rutile SnO2 (P42/mnm), Al on Sn's site, charge -1, atom: Sn with 6 O at 2.05 to 2.10 Å, 3.1 Å from the defect by PBEsol ΔSCF on r2SCAN geometries (remark: such values missed their lab check, which had only other elements) => EB(Sn 3d) − EB(Sn 3d, perfect crystal) -0.38 eV